Simulation summary

With DFT-r2SCAN, we obtain for wurtzite-type AlN with lutetium substituted on 41.7% of the cation sites (fully relaxed, single Al₂₈Lu₂₀N₄₈ SQS) a static permittivity perpendicular to c (at fixed strain) of 9.63 and a static permittivity along c (at fixed strain) of 12.50.
Calculations on the gas-phase reaction SiH3OCH(CH3)2 → SiH3OCHCH3 + CH3 with CCSD(T)//PBE0-D3(BJ) (remark: not checked against measurements) yield a reaction enthalpy at 298 K of 362.4 kJ/mol.
Calculations on F migration by the interstitial mechanism in Ti [P63/mmc] (in the fastest direction, nearly isotropic, under 1 bar of F2, as if the solution stayed dilute and no compound formed) with r2SCAN + harmonic transition-state theory (remark: not checked against measurements; beyond the dilute limit, so only a formal value) yield a log10 of the permeability in atoms/(m s) (100 °C) of 51.0, a log10 of the permeability in atoms/(m s) (400 °C) of 36.6 and a log10 of the permeability in atoms/(m s) (800 °C) of 30.0.
Calculations on an O atom (bonded to 2 In and 2 Zn; 3.90 Å from the defect) at an O vacancy holding one H (charge +1; as H on metal; the missing O was bonded to 3 In and 1 Zn; nearest metals Zn at 1.9 Å, In at 2.2 Å, In at 2.3 Å, In at 2.7 Å and Zn at 3.6 Å) in a-In–Ga–Zn–O with cation ratio In:Ga:Zn = 1:1:2 with DFT-r2SCAN (remark: such values missed their lab check; a learned potential made the glass; includes a lasting rearrangement of the glass; the sign means little, as η is near 1) yield a quadrupole coupling C_Q of ¹⁷O of 1.57 MHz and a field-gradient asymmetry η of 0.91.
Calculations on clean Si-Co-Si trilayer-terminated CoSi₂(111) with adsorbed SOCl₂ (coverage 0.91 per nm², reacted: split into SO (on Co and Si) and 2 × Cl (on Co and Si), 2 S-Cl bonds opened) with rev-vdW-DF2 (remark: not checked against measurements; other products may be lower) yield a reactive adsorption energy from the gas (negative if exothermic) of -4.54 eV.
Calculations on the reaction CpH* → (Cp)* + H* on Ru(10-15) with rev-vdW-DF2 (remark: not checked against measurements) yield a reaction energy (each species adsorbed separately) of -0.51 eV.
Calculations on F at the Σ11 (113)[1-10] symmetric tilt grain boundary in bcc Mo (most stable site, one solute atom per 0.99 nm²) with DFT-r2SCAN yield a shortest F-Mo distance from the solute of 2.15 Å, a Bader charge of the F solute of -0.82 e and a Voronoi volume of the F solute of 13.9 Å³.
With DFT-r2SCAN, we obtain for the self-trapped-hole peroxide state (q = +2) in a-In-Ga-Zn-O with In:Ga:Zn = 4:1:1 (within a few Å of an O site at E_V, initially d(O–Zn) = 1.92, 1.92 Å and d(O–In) = 2.04 Å) (remark: a learned potential made the glass; not checked against measurements, and a related check on crystals missed; one site in one model) a transition level below conduction band (+2/0) of 1.18 eV and a transition level above valence band (+2/0) of 0.16 eV.
With DFT-HSE06, we obtain for Cr on Ge's site in α-quartz GeO2 [P3121] a distance from the Cr atom to its nearest neighbour, O (charge -1) of 1.84 Å and a displacement of the Cr atom from the lattice site (charge -1) of 0.16 Å.
With DFT-PBEsol, we obtain for Al-doped rutile TiO₂ with 2 Al replacing Ti and 1 O vacancy per 16 formula units (lowest arrangement found, (110) film at -2% biaxial strain, space group Fmm2) (remark: not checked against measurements; the rutile cell can't hold a distortion that may lower it; for one orientation of the dopants) a strain energy relative to the stress-free cell of 38.5 meV per formula unit and a mean in-plane stress (positive if tensile) of -10.2 GPa.
With rev-vdW-DF2//r2SCAN+rVV10, we obtain for the etch step (*Ge)2(*GeH)SiH + H2O2(g) → (*Ge)2SiH(OH) + *GeH(OH) (H2O2 breaking the Si-Ge dimer bond) on H-terminated Si₀.₅Ge₀.₅(100)-(2×1) surface with one H per dimer atom (1.22 nm² cell, Si site starting with one 1.49 Å bond to H and 2.38, 2.39 and 2.44 Å bonds to Ge) (remark: not checked against measurements; one random arrangement of the alloy) a reaction energy (from the separated reactants to the product) of -4.38 eV.
Calculations on threefold-coordinated Si atom bonded to two Si and one O, close to the interface of HfO₂/SiO₂ on Si(001) (0.6 Å into the Si from interface 1, the upper (001) face of Si against SiO2, total charge +1, reaction: Si-H + H on an anion → bare Si + H2) with HISS (remark: one path at one site in one model; the same calculation in HSE06 missed its lab check) yield a forward barrier of 0.35 eV, a reverse barrier of 0.19 eV and a reaction energy (final less initial state) of 0.16 eV.
With DFT-r2SCAN, we obtain for the 13 non-hydroxyl O atoms (those within 4 Å of the defect) at interstitial H (charge +1; as a hydroxyl; nearest metals Zn at 2.6 Å, Zn at 2.6 Å, Zn at 2.7 Å, In at 2.9 Å and Ga at 3.1 Å) in a-InGaZnO₄ (cooling rate 270 K/ps) (remark: not checked against measurements; a learned potential made the glass; without the cell's charged background, about 0.2 eV higher per unit of positive charge) a mean initial-state O 1s binding-energy shift (relative to the same atoms without the defect) of 0.03 eV.
Calculations on a pair of neutral Cl and W atoms in vacuum (collision: head-on, energy: CM frame, electronic state: lowest found) with scalar-relativistic PBE0 (remark: not checked against measurements) yield a distance of closest approach (at 300 eV) of 0.825 Å, a distance of closest approach (at 1000 eV) of 0.589 Å and a distance of closest approach (at 3000 eV) of 0.4172 Å.
With r2SCAN+rVV10, we obtain for Li/1T-SnS₂ monolayer with one upper-face S monovacancy (one Li atom, no substrate) (adatom site after deposition from below) (remark: this method missed its lab check) a height above the sheet's mid-plane of -2.91 Å.
With DFT-r2SCAN, we obtain for an In atom (neighbours O at 2.07, 2.12, 2.12 and 2.28 Å; H at 1.98 and 2.10 Å; nearest metal Zn at 3.14 Å; 1.98 Å from the defect) at an O vacancy holding two H (charge 0; as two H on metals; the missing O was bonded to 3 In; nearest metals In at 2.0 Å, In at 2.1 Å, In at 2.3 Å, In at 2.8 Å and In at 3.3 Å) in amorphous indium zinc oxide with an atomic In:Zn ratio of 5:1 (remark: not checked against measurements; a learned potential made the glass; with the core hole its sign may differ) an initial-state In 1s binding-energy shift (relative to its element's mean in the defect-free film) of 0.51 eV and an initial-state In 1s binding-energy shift (relative to the same atom without the defect) of 0.49 eV.